Simulation summary

SCAN gives Ag2HgSiS4 (space group Pmn21) a mean electron effective mass of 0.19 m_e.
r²SCAN+D3(BJ)-ATM gives Ca6SO2F6 (space group P-31m) a mean electron effective mass of 0.56 m_e.
AM05 predicts that InAlPAs (space group P3m1) has a mean electron effective mass of 0.09 m_e.
DFT (LDA) predicts that CI3F (space group Pnma) (at 3 GPa) (remark: doubtful) has a mean electron effective mass of 1.41 m_e.
DFT (r2SCAN) gives wurtzite BeO (space group P63mc) (-2.4% uniaxial strain along [1-100]) a mean electron effective mass of 0.59 m_e.
rVV10 gives thiourea (CH4N2S) (space group Pnma) (at 4 GPa) a mean electron effective mass of 1.29 m_e.
rMS-RPBEl predicts that PbLa2Nb2O9 (lead lanthanum niobium oxide) (space group I4/mmm) (lattice fixed to that of BaLa2Nb2O9) has a mean electron effective mass of 0.46 m_e.
r²SCAN+rVV10 predicts that ordered SrTa0.5Nb0.5NO2 (space group P4cc) has a mean electron effective mass of 0.57 m_e.
AM05 predicts that MgZn5S6 (magnesium zinc sulfide) (space group C222) has a mean electron effective mass of 0.18 m_e.
DFT-PBEsol gives PbTlI2Br (space group Pmmm) a mean electron effective mass of 0.56 m_e.
mBJ gives Be4ZnTe5 (beryllium zinc telluride) (space group I-4m2) a mean electron effective mass of 0.41 m_e.
DFT-PBEsol predicts that MgVO3 (magnesium vanadium oxide) (space group Cmcm) (remark: doubtful) has a mean electron effective mass of 2.15 m_e.